SiHMe3 adsorbed on fluorinated bixbyite In2O3(111), with 3.4 bridging F per nm² (not dissociated, surface concentration 0.56E14 cm-2) was studied in ωB97M-V//r2SCAN+rVV10 (remark: not checked against measurements; at best metastable, as a reacted form is lower in r2SCAN+rVV10), where its E_ads (negative for stable adsorption) equals -0.85 eV. Within LAK on r2SCAN geometries, an O atom (bonded to 1 In and 3 Zn; 2.93 Å from the defect) at an O vacancy holding one H (charge +1; as H on metal; the missing O was bonded to 1 In and 2 Zn; nearest metals Zn at 1.7 Å, Zn at 1.9 Å, In at 2.2 Å, Zn at 3.3 Å and Zn at 3.5 Å) in amorphous indium-zinc oxide (1:1 In:Zn) (remark: such values missed their lab check; a learned potential made the glass) is found to have an electric quadrupole coupling constant C_Q of the O-17 nucleus of -1.92 MHz. Within HSE06 ΔSCF on r2SCAN+rVV10 geometries, a Cl atom (bonded to Mo) of intact adsorbed MoO2Cl2 on bare (100) face of diamond, reconstructed 2×1 with symmetric dimers (adsorption density 0.99 nm⁻²) (remark: its lab check passed, but had no case like this; partly dissociated, with a bond stretched by over 18%) is found to have a Cl 2p3/2 BE (vs. E_vac of the adsorbate-free surface, one-point calibration to experiment) of 203.53 eV. Within rev-vdW-DF2, the band of the bend of SiH bonded to three Si (6 modes per cell) at the reacting site before the step Si-H* + Hf(NEtMe)4 → Si-Hf(NEtMe)3* + HNEtMe on H-terminated Si(100)-(2×1) (one H per dimer atom) (cell area 1.2 nm²) (remark: not checked against measurements) is found to have an infrared intensity per cell for polarization perpendicular to the surface of 0.7 km/mol. Within PBEsol ΔSCF on r2SCAN+rVV10 geometries, a surface Hf atom (bonded to 5 O, and to O of the adsorbate; 0.9 Å below the adsorbate-free surface's top heavy atom) beside intact adsorbed hexafluoroacetylacetone (enol) on clean (001) face of HfO2 in the monoclinic phase (adsorption density 0.95 nm⁻²) (remark: its lab check passed, but had no case like this; the surface is metastable, as it has a lower form; its calibration, in a metal, may not carry over; at best metastable, as a reacted form is lower; a bond of the surface opens; less sure for a transition metal in a compound) is found to have a Hf 4f7/2 BE (vs. E_vac of the adsorbate-free surface, one-point calibration to experiment) of 21.90 eV. A surface P atom (bonded to In, and to F and Cl of the adsorbate; 1.8 Å above the adsorbate-free surface's top heavy atom) beside reacted ClF3 (split into Cl (on In and P), 2 × F (on In) and F (on P)) on clean (110)-oriented InP surface (adsorption density 0.68 nm⁻²) was studied in r2SCAN+rVV10 (remark: other products may be lower), where its d_P-In equals 2.63 Å, its P–F bond length to the adsorbate equals 1.61 Å and its P–Cl bond length to the adsorbate equals 2.16 Å. The reaction Si-O + H2O → Si-OH + H-O of one molecule with one Si-O bond in amorphous TiSi2O6 (at one 1.61 Å bond picked for a low transition state, with the attacked Si bonded to 4 O, and the leaving O to 1 Si and 2 Ti at angles of 111° and 138° to the bond, in the product) was studied in r2SCAN+rVV10 (remark: a learned potential made the glass; other bonds change too; the attacked bond doesn't fully break), where its Si···O separation of the attacked centre and the leaving atom equals 1.84 Å, its distance between the attacked Si and the O of the molecule equals 1.76 Å, its distance between the attacking molecule's oxygen and the transferring hydrogen equals 2.23 Å and its distance between the leaving-group oxygen and the transferring hydrogen equals 0.97 Å. Ge at the Cd position in zinc-blende CdTe was studied in DD-RSH-CAM, where its closest germanium–tellurium distance, charge state +2 equals 2.63 Å, its magnitude of the Ge displacement from its lattice site for defect charge +2 equals 0.01 Å, its closest germanium–tellurium distance, charge state +1 equals 2.72 Å and its magnitude of the Ge displacement from its lattice site for defect charge +1 equals 0.08 Å.